| compound | case | functional | remark | radial force constant k_r between Cu and each of its 4 nearest Si neighbours [eV/Å²] | radial force constant k_r between Cu and each of its 6 nearest Ge neighbours [eV/Å²] |
|---|---|---|---|---|---|
| zinc-blende Ge0.5Si0.5 | Cu_i, ordered structure, +1 charge state | DFT-r2SCAN | rough, as an atom is too loosely held to be harmonic | 2.4 | 0.8 |